DFT results

Q: What does PBEsol give for Sr4Au2O (space group I4/mmm)?
A: The average volume per atom is 27.8 A^3/atom.

Task: estimate the PBEsol result for Hf3ZrNi4Ge4 (space group Pm).
Answer: average volume per atom 15.0 A^3/atom

Q: What does r²SCAN give for Ta3W2Mo2 (space group Fmmm)?
A: The average volume per atom is 16.6 A^3/atom.

Q: What does r²SCAN give for Ba4InO (space group I41/a)?
A: The average volume per atom is 44.5 A^3/atom.

Q: What does r2SCAN+rVV10 give for ScNb2B4 (space group Immm)?
A: The average volume per atom is 10.7 A^3/atom.

Task: estimate the PET-OMAD-S (machine-learned potential) result for Lu3Ru2Al (space group P4/mmm).
Answer: average volume per atom 19.0 A^3/atom

Q: What does PBEsol give for Y4Co2Ni6SiGe7 (space group I-42m)?
A: The average volume per atom is 15.3 A^3/atom.

Task: estimate the EAM (force field) result for Ta5W (space group P4/mmm).
Answer: average volume per atom 17.6 A^3/atom

Q: What does PBEsol give for Sc8As2SeS5 (space group Immm)?
A: The average volume per atom is 18.2 A^3/atom.

Task: estimate the PBEsol result for BaIrGe (space group P213).
Answer: average volume per atom 25.1 A^3/atom

Task: estimate the r²SCAN result for CaB2C2 (space group I4/mcm).
Answer: average volume per atom 10.6 A^3/atom

Q: What does PBEsol give for In4Bi3Sb (space group P-43m)?
A: The average volume per atom is 37.1 A^3/atom.

Q: What does r²SCAN give for Ca2FeRu3Si2P2 (space group C2)?
A: The average volume per atom is 15.9 A^3/atom.

Task: estimate the r2SCAN+SOC result for NbCu2 (space group P6/mmm).
Answer: average volume per atom 13.5 A^3/atom

Task: estimate the PET-OMat-S (machine-learned potential) result for HfTiMo2W2O18 (space group I4mm).
Answer: average volume per atom 14.8 A^3/atom

Task: estimate the PBEsol result for ordered Cd0.4Zn0.6Se (space group I-4m2).
Answer: average volume per atom 24.5 A^3/atom

Task: estimate the PBEsol result for La3Bi2Te (space group P-3m1).
Answer: average volume per atom 34.4 A^3/atom

Q: What does r²SCAN give for V2MoCr (space group Fm-3m)?
A: The average volume per atom is 13.3 A^3/atom.

Task: estimate the r²SCAN result for BaPtTe (space group P63/mmc).
Answer: average volume per atom 29.2 A^3/atom

Task: estimate the PBEsol result for Pb2SnSSe2 (space group Cm).
Answer: average volume per atom 26.8 A^3/atom

Task: estimate the r²SCAN result for Y2ScRh3 (space group Cmmm).
Answer: average volume per atom 18.8 A^3/atom

Q: What does SevenNet-l3i5+D3(BJ) (machine-learned potential) give for CuAgN2C2O2 (space group P-1)?
A: The average volume per atom is 14.5 A^3/atom.

Task: estimate the PBEsol result for Bi2SbAu3F18 (space group Immm).
Answer: average volume per atom 20.6 A^3/atom

Q: What does r²SCAN give for IrAsSe (space group P213)?
A: The average volume per atom is 17.8 A^3/atom.

Q: What does GAM give for Ta2V2Si4As3P (space group I4mm)?
A: The average volume per atom is 14.0 A^3/atom.

Task: estimate the PBEsol result for AgInSnSe4 (space group Imma).
Answer: average volume per atom 25.5 A^3/atom

Q: What does PBEsol give for Sr2ScBiO6 (space group R-3)?
A: The average volume per atom is 13.8 A^3/atom.

Task: estimate the MACE-MPA-0 (machine-learned potential) result for TiNb2Sn (space group F-43m).
Answer: average volume per atom 18.1 A^3/atom

Task: estimate the MACE-MPA-0 (machine-learned potential) result for YPd3Au4 (space group I4/mmm).
Answer: average volume per atom 17.9 A^3/atom

Q: What does GAM give for Ba4CuAgAu2O8 (space group I4/mmm)?
A: The average volume per atom is 19.3 A^3/atom.

Task: estimate the PBEsol result for Sc3Rh2Cu (space group P2/m).
Answer: average volume per atom 16.3 A^3/atom

Task: estimate the PET-OMat-S (machine-learned potential) result for RhPd6Pt2 (space group Immm).
Answer: average volume per atom 15.2 A^3/atom